First-principles data

ZnP2N4 (space group R-3), (10-11) surface, ending in ZnN3 over PN / r²SCAN / surface energy: 2.2 J/m2
hexagonal Y2O2S (space group P-3m1), F on S's site, in the growth that favours it most / r²SCAN with HSE06 band edges / formation energy with Fermi level at valence band top (charge +1): -2.64 eV
ZrS2 (space group P63mc), Ta-for-Zr substitution / HSE (remark: further charges may be stable) / transition level above valence band (+1/0): 1.37 eV / transition level below conduction band (+1/0): 0.41 eV
ZrS3 (space group P21/m), Br-for-S substitution, site 2e at 0.74 0.25 0.45 / HSE / transition level above valence band (+1/0): 1.86 eV / transition level below conduction band (+1/0): 0.12 eV
Sr2Cr3As2O2 (space group I4/mmm), (114) surface, ending in half a plane of Cr over SrAs / r²SCAN / surface energy: 1.2 J/m2
melilite Sr2CoGe2O7, (1 0 0) facet, half a plane of CoO termination above O / r²SCAN+U / moment within spheres of topmost atoms (Co): 2.41 μB
K6ZnBi5 (space group Pmmn), (011) surface, ending in K over KBi and K / r²SCAN+rVV10 / tensile surface stress averaged over directions: 0.1 N/m
ScGa7N8 (space group Cm) / r²SCAN with HSE06 band edges / p type limit above valence band: 0.63 eV / n type limit below conduction band: -0.93 eV
Sr(AsF6)F (space group P-1), (1-10) surface, ending in F over F and F / r²SCAN / outer atoms move out from slab middle (F): 0.09 Å
W2MoSe6 (space group P3m1), (0001) facet, Se termination above Mo, Se and Se, from the bulk band edges / r²SCAN+rVV10 / electron affinity: 4.0 eV
AlN (space group Fm-3m), (1 1 0) facet, half a plane of AlN termination above AlN / r²SCAN / filled surface states above valence top: 0.10 eV / empty surface states below conduction bottom: 2.39 eV / tensile surface stress averaged over directions: 1.4 N/m
Sc4PSe2S (space group P2/m), (1 1 1) facet, Sc4PSe2S termination above Sc4PSe2S / r²SCAN / work function: 3.0 eV
Nb3Si0.5B1.5 (space group P4/mbm), random-alloy phase / r²SCAN / mean nearest neighbour distances (Si–Si): 2.25 Å / mean nearest neighbour distances (Si–B): 2.11 Å / mean nearest neighbour distances (B–B): 1.90 Å
SrCa2Se3 (space group P-3m1), Br on Se's site, site 1b at 0 0 0.5 / r²SCAN+rVV10 with HSE06 band edges / transition level above valence band (+1/0): 2.92 eV / transition level below conduction band (+1/0): 0.05 eV
MoFe2P12 (space group Pbcn), N-for-P substitution, site 8d at 0.17 0.02 0.8, in the growth that favours it most / r²SCAN with HSE06 band edges / formation energy with Fermi level in mid gap: 2.54 eV
rutile-type PdF2 (space group P42/mnm), neutral Pd vacancy defect, Pd-rich / r²SCAN / unrelaxed formation energy: 3.27 eV / change of net moment: 2 μB